trigonal ordered K0.75Rb0.25TlS in #156 was studied in HSE06 (remark: doubtful: it includes the strain energy of another functional's geometry), where its excess enthalpy over a mechanical mixture of P3m1 RbTlS and P3m1 KTlS equals 0.978 meV/atom.